Computed values

[r2SCAN+rVV10] lone Ni adatom on 3% biaxially compressed Cu(111) (remark: functionals disagree on its spin): shortest distance to an Cu atom at the most stable adsorption site = 2.33 Å, perpendicular height over the clean surface's highest atom, in the most favorable site = 1.81 Å, net Bader charge at the lowest-energy adsorption site = 0.14 e, adatom local spin magnetic moment, magnitude, by Hirshfeld analysis at the energetically most favourable site = 1.04 μ_B, ΔE(hcp − fcc) = 0.012 eV